Calculated properties

[r²SCAN+rVV10] MoF6 on NH2/OH/NH-terminated amorphous Si2N2O (1.7/3.4/3.4 groups per nm²), adsorbed without dissociation, 0.85/nm² (remark: one small patch, and a learned potential made the glass; the surface is metastable, as it has a lower form): Bader net charge on the adsorbed molecule or its fragments = -0.31 e, E_vac(after adsorption) − E_vac(before adsorption) = 0.67 eV
[rev-vdW-DF2] CH2C(C)C(C)CH2O on the (0001) surface of ruthenium: net adsorbate charge (Bader partitioning of the electron density) = -1.57 e, adsorption-induced work function change at a coverage of one adsorbate per 1.02 nm² = -0.52 eV, highest harmonic wavenumber of the adsorbate = 3116 cm⁻¹